Computed values

gaseous MoCl5(OSiMe3), name: pentachloro(trimethylsiloxo)molybdenum by ωB97M-V//ωB97X-D3(BJ) (remark: the ion is at best metastable) -> ΔE for cation relaxation from the neutral equilibrium structure -1.11 eV